Calculated properties

## amorphous ternary oxide containing gallium and zinc in a mole ratio of 5 to 1, Ga atom (bonded to 5 O; 3.71 Å from the defect) at an O vacancy (charge +2; the missing O was bonded to 2 Ga and 1 Zn; nearest metals Ga at 2.0 Å, Zn at 2.4 Å, Ga at 2.9 Å, Ga at 3.0 Å and Ga at 3.1 Å)
r²SCAN results
remark: not checked against measurements; a learned potential made the glass; includes a lasting rearrangement of the glass; without the cell's charged background, about 0.2 eV higher per unit of positive charge; with the core hole its sign may differ
initial-state Ga 1s binding-energy shift (relative to its element's mean in the defect-free film): 0.06 eV
initial-state Ga 1s binding-energy shift (relative to the same atom without the defect): -0.24 eV